DFT results

Compound; Case; Theory; Remark; Distance d between the S at the site of attack and the leaving S [Å]; Distance of the molecule's chlorine atom from the attacked sulfur atom [Å]; Distance d(Cl–H) between the molecule's Cl and the H being transferred [Å]; Interatomic distance between the departing S and the migrating H [Å]
amorphous GeS2; reaction S-S + HCl → S-Cl + H-S of one molecule with one S-S bond, at one 2.05 Å bond picked for a low transition state, with the attacked S bonded to 1 S and 1 Ge, and the leaving S to 1 S and 1 Ge at an angle of 100° to the bond, with the molecule beside it, before it reacts; r²SCAN+rVV10; a learned potential made the glass; 2.05; 3.54; 1.29; 3.00